DFT results

Q: What does PET-MAD-S 1.6 (machine-learned potential) give for ordered W0.25Mo0.75N (space group #44) (-2.4% uniaxial strain along [001])?
A: The atomic volume is 10.0 A^3/atom.